Simulation summary

When the (11-20) surface of VMo2CrN4 (P-6m2) (6.9 Å film) is calculated with DFT-LDA, the calculated E_gap is 0.00 eV.
When In3RuY2 (P6_3/mmc) is calculated with PET-MAD-S 1.6 (machine-learned potential), the heat of formation is -0.51 eV atom⁻¹.